| Crystal | Case | Method | Remark | Separation between the Ta under attack and the departing O [angstrom] | Distance between the attacked Ta and the O of the molecule [angstrom] | Distance of the transferred hydrogen atom from the molecule's oxygen atom [angstrom] | Distance of the transferred hydrogen atom from the leaving oxygen atom [angstrom] |
|---|---|---|---|---|---|---|---|
| Ta$_{2}$O$_{5}$ in the amorphous state | reaction Ta-O + CH3OH → Ta-OCH3 + H-O of one molecule with one Ta-O bond, at one 1.97 Å bond picked for a low transition state and for a low product, with the attacked Ta bonded to 6 O, and the leaving O to 2 Ta at an angle of 171° to the bond, in the product | r²SCAN+rVV10 | a learned potential made the glass; other bonds change too; the attacked bond doesn't fully break | 2.17 | 2.16 | 3.53 | 0.97 |